Relaxed structures from a DFT study of atomic I adsorbed on Si-terminated Mo3Si(110) precovered with 3.7 PF3 per nm²

They can include metastable forms and reference structures, such as a clean host or a free molecule. Learned potentials proposed many of the starting structures, and made any amorphous part.

A slab (F15IMo48P5Si24), relaxed in rev-vdW-DF2 with the first 32 atoms held:
93
Lattice="11.9807 0 0 -3.9936 11.2955 0 0 0 22.5" pbc="T T F"
Si 5.99 0 6
Si 9.984 1.412 6
Si 1.997 2.824 6
Si 5.99 4.236 6
Si -1.997 5.648 6
Si 1.997 7.06 6
Si 5.99 8.472 6
Si -1.997 9.884 6
Mo 0.499 0.706 6.865
Mo 3.494 0.706 6.865
Mo -0.499 3.53 6.865
Mo 8.486 3.53 6.865
Mo 4.493 6.354 6.865
Mo 7.488 6.354 6.865
Mo 0.499 9.178 6.865
Mo 3.494 9.178 6.865
Mo 7.987 0.706 7.729
Mo 5.99 2.118 7.729
Mo 3.994 3.53 7.729
Mo 1.997 4.942 7.729
Mo 0 6.354 7.729
Mo -1.997 7.766 7.729
Mo 7.987 9.178 7.729
Mo 5.99 10.589 7.729
Mo 1.498 2.118 8.594
Mo 10.483 2.118 8.594
Mo 6.489 4.942 8.594
Mo 9.485 4.942 8.594
Mo 2.496 7.766 8.594
Mo 5.491 7.766 8.594
Mo -1.498 10.589 8.594
Mo 1.498 10.589 8.594
Si 0.011 0 9.444
Si 3.994 1.414 9.428
Si 7.999 2.822 9.421
Si 3.99 5.657 9.422
Si 7.995 7.064 9.44
Si -0.007 8.479 9.445
Si 3.993 9.884 9.446
Si -0.001 4.23 9.452
Mo 9.47 0.605 10.311
Mo 6.556 0.78 10.316
Mo 5.427 3.441 10.302
Mo 2.542 3.616 10.319
Mo 1.397 6.298 10.31
Mo -1.433 6.412 10.321
Mo -2.551 9.101 10.326
Mo 6.54 9.256 10.313
Mo 2.018 0.727 11.145
Mo 7.986 4.932 11.101
Mo 5.987 6.352 11.119
Mo 3.978 7.769 11.149
Mo 1.991 9.184 11.149
Mo 0.014 10.62 11.143
Mo 0.006 2.116 11.16
Mo 9.989 3.524 11.161
Mo 7.58 2.239 12.025
Mo 3.578 5.067 12.022
Mo 8.332 7.582 12.115
Mo -0.409 7.919 12.246
Mo 4.444 2.042 12.311
Mo 0.41 4.81 12.296
Mo 4.393 10.463 12.26
Mo 7.602 10.724 12.258
Si 5.958 4.184 12.639
Si 6.049 8.557 12.649
Si -2.04 9.822 12.639
Si 6.027 0.078 12.669
Si 9.905 1.324 12.669
Si 2.063 2.876 12.674
Si -1.952 5.699 12.704
Si 1.941 6.953 12.659
P -0.123 8.427 14.577
P 4.202 10.163 14.622
P 7.932 10.994 14.617
P 4.652 2.268 14.669
P 0.383 4.51 14.661
I 8.385 6.365 14.76
F 0.439 9.874 14.889
F 1.197 0.559 15.053
F 3.098 9.137 15.089
F -0.177 3.118 15.163
F 6.062 2.133 15.37
F 4.213 3.596 15.402
F 10.873 0.461 15.526
F 1.695 4.561 15.532
F 0.901 7.636 15.492
F 5.369 9.528 15.492
F 7.851 0.045 15.607
F 3.866 1.258 15.592
F -0.503 5.395 15.626
F -1.296 8.466 15.63
F 8.166 9.771 15.58

A slab (F15IMo48P5Si24), relaxed in rev-vdW-DF2 with the first 32 atoms held:
93
Lattice="11.9807 0 0 -3.9936 11.2955 0 0 0 22.5" pbc="T T F"
Si 5.99 0 6
Si 9.984 1.412 6
Si 1.997 2.824 6
Si 5.99 4.236 6
Si -1.997 5.648 6
Si 1.997 7.06 6
Si 5.99 8.472 6
Si -1.997 9.884 6
Mo 0.499 0.706 6.865
Mo 3.494 0.706 6.865
Mo -0.499 3.53 6.865
Mo 8.486 3.53 6.865
Mo 4.493 6.354 6.865
Mo 7.488 6.354 6.865
Mo 0.499 9.178 6.865
Mo 3.494 9.178 6.865
Mo 7.987 0.706 7.729
Mo 5.99 2.118 7.729
Mo 3.994 3.53 7.729
Mo 1.997 4.942 7.729
Mo 0 6.354 7.729
Mo -1.997 7.766 7.729
Mo 7.987 9.178 7.729
Mo 5.99 10.589 7.729
Mo 1.498 2.118 8.594
Mo 10.483 2.118 8.594
Mo 6.489 4.942 8.594
Mo 9.485 4.942 8.594
Mo 2.496 7.766 8.594
Mo 5.491 7.766 8.594
Mo -1.498 10.589 8.594
Mo 1.498 10.589 8.594
Si 0.007 0.009 9.438
Si 3.997 1.415 9.445
Si 7.995 2.827 9.424
Si 3.997 5.656 9.426
Si 7.988 7.064 9.449
Si 0.003 8.484 9.431
Si 3.996 9.89 9.448
Si 0.007 4.241 9.45
Mo 9.473 0.6 10.318
Mo 6.549 0.785 10.309
Mo 5.409 3.472 10.312
Mo 2.559 3.607 10.313
Mo 1.47 6.268 10.314
Mo -1.443 6.437 10.305
Mo -2.588 9.131 10.315
Mo 6.544 9.251 10.315
Mo 2.005 0.719 11.149
Mo 9.987 3.518 11.14
Mo 7.98 4.936 11.136
Mo 5.992 6.357 11.145
Mo 4 7.776 11.13
Mo -0.008 10.592 11.147
Mo 0.008 2.126 11.152
Mo 2.002 9.163 11.152
Mo 7.574 2.237 12.03
Mo -0.404 7.876 12.033
Mo 3.636 5.116 12.115
Mo 7.608 10.751 12.244
Mo 4.414 2.014 12.285
Mo 0.413 4.829 12.258
Mo 8.396 7.627 12.263
Mo 4.382 10.468 12.273
Si 6.014 0.072 12.635
Si -1.948 5.709 12.631
Si 9.903 1.342 12.669
Si 2.062 2.916 12.653
Si 5.955 4.145 12.675
Si 1.931 7.003 12.72
Si 6.051 8.571 12.655
Si -2.025 9.77 12.663
P 0.126 4.679 14.633
P 8.3 7.274 14.631
P -3.97 11.227 14.565
P 4.443 1.885 14.661
P 4.05 10.393 14.654
I 3.572 6.237 14.801
F 0.823 1.267 14.866
F -1.121 3.837 15.135
F 7.859 5.829 15.105
F 2.677 9.808 15.194
F 3.796 0.585 15.287
F 8.071 0.413 15.515
F 5.801 1.869 15.465
F -0.101 5.969 15.509
F -2.412 7.437 15.548
F -3.093 10.295 15.502
F 10.846 0.185 15.61
F 3.714 2.938 15.577
F 1.18 3.989 15.582
F 7.292 8.069 15.555
F 4.973 9.515 15.586

A slab (F15IMo48P5Si24), relaxed in rev-vdW-DF2 with the first 32 atoms held:
93
Lattice="11.9807 0 0 -3.9936 11.2955 0 0 0 22.5" pbc="T T F"
Si 5.99 0 6
Si 9.984 1.412 6
Si 1.997 2.824 6
Si 5.99 4.236 6
Si -1.997 5.648 6
Si 1.997 7.06 6
Si 5.99 8.472 6
Si -1.997 9.884 6
Mo 0.499 0.706 6.865
Mo 3.494 0.706 6.865
Mo -0.499 3.53 6.865
Mo 8.486 3.53 6.865
Mo 4.493 6.354 6.865
Mo 7.488 6.354 6.865
Mo 0.499 9.178 6.865
Mo 3.494 9.178 6.865
Mo 7.987 0.706 7.729
Mo 5.99 2.118 7.729
Mo 3.994 3.53 7.729
Mo 1.997 4.942 7.729
Mo 0 6.354 7.729
Mo -1.997 7.766 7.729
Mo 7.987 9.178 7.729
Mo 5.99 10.589 7.729
Mo 1.498 2.118 8.594
Mo 10.483 2.118 8.594
Mo 6.489 4.942 8.594
Mo 9.485 4.942 8.594
Mo 2.496 7.766 8.594
Mo 5.491 7.766 8.594
Mo -1.498 10.589 8.594
Mo 1.498 10.589 8.594
Si 3.995 1.417 9.439
Si 7.992 2.828 9.425
Si 0.004 4.228 9.449
Si 3.985 5.656 9.435
Si 7.986 7.054 9.427
Si 0 8.475 9.443
Si 3.984 9.885 9.437
Si -3.986 11.294 9.432
Mo 9.459 0.6 10.303
Mo 6.546 0.783 10.318
Mo 5.407 3.47 10.316
Mo 2.545 3.612 10.327
Mo 1.43 6.293 10.323
Mo -1.401 6.41 10.307
Mo -2.551 9.096 10.315
Mo 6.515 9.278 10.308
Mo 2.006 0.712 11.144
Mo 7.991 4.941 11.137
Mo 5.988 6.367 11.13
Mo 3.992 7.782 11.125
Mo 0 2.092 11.151
Mo 9.988 3.508 11.15
Mo 1.989 9.167 11.159
Mo 0.002 10.592 11.15
Mo 7.578 2.24 12.024
Mo 8.394 7.641 12.021
Mo 3.64 5.118 12.103
Mo 0.395 4.763 12.237
Mo 4.431 2.028 12.308
Mo -0.422 7.872 12.307
Mo 4.373 10.469 12.258
Mo 7.595 10.703 12.264
Si -1.957 5.744 12.636
Si -2.023 9.824 12.644
Si 6.007 0.074 12.655
Si 9.902 1.309 12.658
Si 2.072 2.882 12.668
Si 5.963 4.163 12.662
Si 1.94 7.008 12.713
Si 6.062 8.558 12.663
P 0.017 4.234 14.555
P 4.043 10.338 14.631
P 7.879 10.825 14.639
P 4.558 2.055 14.681
P -0.556 8.04 14.678
I 3.532 6.293 14.757
F -0.468 2.757 14.853
F 1.147 0.331 15.177
F 2.711 9.664 15.167
F -0.223 9.438 15.328
F 4.049 0.775 15.447
F 5.947 2.211 15.419
F -1.134 4.937 15.399
F -1.903 7.757 15.444
F 7.982 0.34 15.521
F 3.775 3.117 15.548
F 8.048 9.527 15.515
F 10.807 0.239 15.568
F 0.38 7.185 15.626
F 5.025 9.502 15.554
F 1.121 4.293 15.676

A slab (F15IMo48P5Si24), relaxed in rev-vdW-DF2 with the first 32 atoms held:
93
Lattice="11.9807 0 0 -3.9936 11.2955 0 0 0 22.5" pbc="T T F"
Si 5.99 0 6
Si 9.984 1.412 6
Si 1.997 2.824 6
Si 5.99 4.236 6
Si -1.997 5.648 6
Si 1.997 7.06 6
Si 5.99 8.472 6
Si -1.997 9.884 6
Mo 0.499 0.706 6.865
Mo 3.494 0.706 6.865
Mo -0.499 3.53 6.865
Mo 8.486 3.53 6.865
Mo 4.493 6.354 6.865
Mo 7.488 6.354 6.865
Mo 0.499 9.178 6.865
Mo 3.494 9.178 6.865
Mo 7.987 0.706 7.729
Mo 5.99 2.118 7.729
Mo 3.994 3.53 7.729
Mo 1.997 4.942 7.729
Mo 0 6.354 7.729
Mo -1.997 7.766 7.729
Mo 7.987 9.178 7.729
Mo 5.99 10.589 7.729
Mo 1.498 2.118 8.594
Mo 10.483 2.118 8.594
Mo 6.489 4.942 8.594
Mo 9.485 4.942 8.594
Mo 2.496 7.766 8.594
Mo 5.491 7.766 8.594
Mo -1.498 10.589 8.594
Mo 1.498 10.589 8.594
Si 0.005 0.017 9.449
Si 3.997 1.408 9.432
Si 7.985 2.83 9.431
Si -0.004 4.233 9.443
Si 3.999 5.648 9.438
Si 7.998 7.067 9.431
Si -0.007 8.474 9.418
Si 4.002 9.886 9.444
Mo 9.449 0.626 10.33
Mo 6.577 0.782 10.316
Mo 5.406 3.449 10.335
Mo 2.546 3.609 10.318
Mo 1.48 6.24 10.297
Mo -1.445 6.432 10.307
Mo -2.587 9.139 10.311
Mo 6.54 9.268 10.308
Mo 7.985 4.939 11.134
Mo 6.009 6.4 11.113
Mo 1.987 9.143 11.104
Mo -0.01 10.598 11.135
Mo 2.016 0.743 11.174
Mo 0.009 2.136 11.156
Mo 9.973 3.508 11.156
Mo 3.997 7.77 11.16
Mo -0.415 7.89 12.017
Mo 7.554 2.253 12.148
Mo 4.45 1.994 12.188
Mo 7.601 10.765 12.243
Mo 0.399 4.812 12.258
Mo 3.608 5.105 12.263
Mo 8.417 7.646 12.27
Mo 4.374 10.433 12.276
Si 5.972 4.309 12.614
Si -1.957 5.706 12.632
Si 1.893 6.985 12.645
Si 6.081 8.571 12.65
Si 2.014 11.254 12.596
Si 9.885 1.325 12.691
Si 2.097 2.939 12.684
Si -2.03 9.787 12.656
I 6.057 2.306 14.631
P 0.108 4.663 14.624
P 3.837 5.512 14.61
P 8.434 7.337 14.639
P 4.032 10.11 14.628
P 7.955 11.228 14.567
F 0.612 1.338 14.91
F -1.104 3.786 15.149
F 5.122 6.32 15.062
F 2.673 9.416 15.065
F 8.08 5.887 15.181
F 2.796 6.403 15.416
F -0.141 5.94 15.511
F -2.25 7.584 15.496
F 4.966 9.163 15.481
F -3.034 10.383 15.477
F 10.772 0.004 15.622
F 1.208 4.013 15.562
F 7.436 8.115 15.586
F 7.99 0.007 15.662
F 3.929 4.363 15.69

A slab (F15IMo48P5Si24), relaxed in rev-vdW-DF2 with the first 32 atoms held:
93
Lattice="11.9807 0 0 -3.9936 11.2955 0 0 0 22.5" pbc="T T F"
Si 5.99 0 6
Si 9.984 1.412 6
Si 1.997 2.824 6
Si 5.99 4.236 6
Si -1.997 5.648 6
Si 1.997 7.06 6
Si 5.99 8.472 6
Si -1.997 9.884 6
Mo 0.499 0.706 6.865
Mo 3.494 0.706 6.865
Mo -0.499 3.53 6.865
Mo 8.486 3.53 6.865
Mo 4.493 6.354 6.865
Mo 7.488 6.354 6.865
Mo 0.499 9.178 6.865
Mo 3.494 9.178 6.865
Mo 7.987 0.706 7.729
Mo 5.99 2.118 7.729
Mo 3.994 3.53 7.729
Mo 1.997 4.942 7.729
Mo 0 6.354 7.729
Mo -1.997 7.766 7.729
Mo 7.987 9.178 7.729
Mo 5.99 10.589 7.729
Mo 1.498 2.118 8.594
Mo 10.483 2.118 8.594
Mo 6.489 4.942 8.594
Mo 9.485 4.942 8.594
Mo 2.496 7.766 8.594
Mo 5.491 7.766 8.594
Mo -1.498 10.589 8.594
Mo 1.498 10.589 8.594
Si -0.002 0.007 9.433
Si 3.983 1.409 9.45
Si 7.988 2.821 9.436
Si 0.008 4.24 9.446
Si 4 5.644 9.436
Si 7.991 7.053 9.441
Si 0.003 8.484 9.432
Si 3.987 9.884 9.427
Mo 9.427 0.624 10.315
Mo 6.506 0.811 10.31
Mo 5.44 3.449 10.316
Mo 2.564 3.602 10.322
Mo 1.47 6.265 10.313
Mo -1.439 6.437 10.313
Mo -2.583 9.121 10.313
Mo 6.579 9.234 10.307
Mo -0.001 2.123 11.147
Mo 9.984 3.527 11.143
Mo 7.984 4.921 11.148
Mo 6.001 6.349 11.141
Mo 4.01 7.772 11.109
Mo 1.998 9.172 11.148
Mo 1.975 0.698 11.155
Mo -0.021 10.588 11.162
Mo -0.406 7.885 12.03
Mo 4.402 10.459 12.023
Mo 3.657 5.126 12.129
Mo 4.355 1.974 12.25
Mo 7.572 2.209 12.288
Mo 0.432 4.869 12.289
Mo 8.398 7.61 12.254
Mo 7.558 10.727 12.265
Si 6.055 0.067 12.644
Si 9.938 1.365 12.644
Si -1.941 5.696 12.641
Si 2.022 2.929 12.651
Si 5.939 4.129 12.672
Si 1.954 7.016 12.703
Si 6.037 8.569 12.657
Si -2.062 9.768 12.678
P 3.964 1.63 14.598
P 8.262 7.188 14.612
P 7.544 11.034 14.641
P 7.721 2.125 14.67
P 0.259 4.909 14.676
I 3.687 6.296 14.787
F 2.641 0.858 14.997
F 7.857 5.72 15.051
F -0.145 1.195 15.188
F -1.037 4.293 15.332
F 7.737 0.747 15.435
F 8.975 2.76 15.38
F 4.925 0.717 15.471
F 0.244 6.274 15.469
F 7.206 7.924 15.536
F 6.252 10.745 15.496
F 3.836 2.822 15.614
F 6.638 2.853 15.568
F 1.284 4.133 15.594
F -2.471 7.366 15.56
F -3.407 10.281 15.579

A slab (F15Mo48P5Si24), relaxed in rev-vdW-DF2 with the first 32 atoms held:
92
Lattice="11.9807 0 0 -3.9936 11.2955 0 0 0 22.5" pbc="T T F"
Si 5.99 0 6
Si 9.984 1.412 6
Si 1.997 2.824 6
Si 5.99 4.236 6
Si -1.997 5.648 6
Si 1.997 7.06 6
Si 5.99 8.472 6
Si -1.997 9.884 6
Mo 0.499 0.706 6.865
Mo 3.494 0.706 6.865
Mo -0.499 3.53 6.865
Mo 8.486 3.53 6.865
Mo 4.493 6.354 6.865
Mo 7.488 6.354 6.865
Mo 0.499 9.178 6.865
Mo 3.494 9.178 6.865
Mo 7.987 0.706 7.729
Mo 5.99 2.118 7.729
Mo 3.994 3.53 7.729
Mo 1.997 4.942 7.729
Mo 0 6.354 7.729
Mo -1.997 7.766 7.729
Mo 7.987 9.178 7.729
Mo 5.99 10.589 7.729
Mo 1.498 2.118 8.594
Mo 10.483 2.118 8.594
Mo 6.489 4.942 8.594
Mo 9.485 4.942 8.594
Mo 2.496 7.766 8.594
Mo 5.491 7.766 8.594
Mo -1.498 10.589 8.594
Mo 1.498 10.589 8.594
Si 0.005 0.009 9.443
Si 3.996 1.414 9.44
Si 8 2.827 9.426
Si 0 4.239 9.441
Si 4.001 5.659 9.419
Si 7.987 7.064 9.449
Si -0.001 8.482 9.425
Si 4 9.887 9.449
Mo 9.472 0.604 10.322
Mo 6.554 0.78 10.311
Mo 5.432 3.446 10.307
Mo 2.551 3.607 10.315
Mo 1.439 6.269 10.308
Mo -1.45 6.436 10.316
Mo -2.587 9.13 10.311
Mo 6.543 9.251 10.316
Mo 7.983 4.936 11.136
Mo 1.994 9.173 11.136
Mo -0.008 10.599 11.147
Mo 2.006 0.724 11.153
Mo 0.01 2.137 11.151
Mo 9.994 3.526 11.152
Mo 5.994 6.351 11.152
Mo 3.992 7.769 11.157
Mo 7.57 2.232 12.034
Mo 3.577 5.057 12.024
Mo -0.414 7.883 12.028
Mo 7.602 10.751 12.245
Mo 4.42 2.029 12.288
Mo 0.432 4.844 12.289
Mo 8.408 7.629 12.264
Mo 4.373 10.451 12.264
Si 6.008 0.075 12.642
Si 6.061 8.566 12.65
Si 9.898 1.337 12.675
Si 2.044 2.896 12.676
Si 5.944 4.163 12.665
Si -1.945 5.695 12.653
Si 1.945 6.986 12.665
Si -2.031 9.78 12.656
P 8.33 7.304 14.632
P 3.993 10.226 14.631
P 7.971 11.23 14.569
P 4.513 2.078 14.659
P 0.4 4.951 14.664
F 0.63 1.343 14.905
F 7.852 5.878 15.13
F 2.612 9.595 15.092
F 3.69 0.967 15.427
F 5.881 1.896 15.428
F -0.633 4.014 15.411
F 0.06 6.296 15.416
F 4.019 3.327 15.484
F 1.669 4.586 15.526
F -2.373 7.445 15.54
F 4.893 9.277 15.518
F -3.021 10.38 15.474
F 10.789 0.013 15.623
F 7.989 0.179 15.587
F 7.356 8.141 15.555
